Calculated properties

Pt5Ni6Mn in Cmmm by r2SCAN → mean Bader basin volume V_Bader of Mn 10.0 Å3, mean Bader basin volume V_Bader of Ni 10.4 Å3, mean Bader basin volume V_Bader of Pt 16.7 Å3